Computed values

According to HSE06, near-interfacial O_i defect in an a-HfO<sub>2</sub>/a-InGaZn<sub>4</sub>O<sub>7</sub> stack (0.5 Å into the amorphous InGaZn4O7 from interface 1, bonded to 1 Ga + 1 In + 2 Zn at charge 0, bonded to 1 Ga + 1 In + 2 Zn at charge -2) (remark: one site in one model; shallow levels aren't counted; includes a wider rearrangement of the stack; the defect moves or rebonds away from this site) has a thermodynamically stable charge state with E<sub>F</sub> at the valence band maximum of amorphous InGaZn<sub>4</sub>O<sub>7</sub> of 0.00 e and a stable defect charge for the Fermi level at the bottom of the conduction band of amorphous InGaZn<sub>4</sub>O<sub>7</sub> of -2 e.

According to r2SCAN, near-interfacial O_i defect in an a-Al<sub>2</sub>O<sub>3</sub>/a-InGaZn<sub>4</sub>O<sub>7</sub> stack (5.1 Å into the amorphous Al2O3 from interface 1, bonded to 3 Al at charge 0, bonded to 3 Al at charge -2) (remark: one site in one model; shallow levels aren't counted; the defect moves or rebonds away from this site) has a thermodynamically stable charge state with E<sub>F</sub> at the valence band maximum of amorphous InGaZn<sub>4</sub>O<sub>7</sub> of 0.00 e and a stable defect charge for the Fermi level at the bottom of the conduction band of amorphous InGaZn<sub>4</sub>O<sub>7</sub> of -2 e.